{"formula": "Al3V2TaB3", "sg": "Cmcm", "xc": "GGA-PBE", "magnetic moment per atom [μB/atom]": 0.00}
{"formula": "TiLi2Te3", "sg": "C2/m", "xc": "r2SCAN+rVV10", "magnetic moment per atom [μB/atom]": 0.00}
{"formula": "double perovskite CuSr2TeO6", "xc": "r²SCAN", "magnetic moment per atom [μB/atom]": 0.00}
{"formula": "VLiPO4", "sg": "Cmcm", "xc": "PBE+U", "magnetic moment per atom [μB/atom]": 0.00}
{"formula": "Ni8P", "sg": "I4/mmm", "xc": "GGA-PBE", "magnetic moment per atom [μB/atom]": 0.29}
{"formula": "Ga4Mo2Y", "sg": "I4/mmm", "xc": "r²SCAN", "magnetic moment per atom [μB/atom]": 0.00}
{"formula": "FeNi2Ge", "sg": "Fm-3m", "xc": "r²SCAN", "magnetic moment per atom [μB/atom]": 0.00}
{"formula": "BeMo3TiB", "sg": "Aem2", "xc": "r²SCAN", "magnetic moment per atom [μB/atom]": 0.00}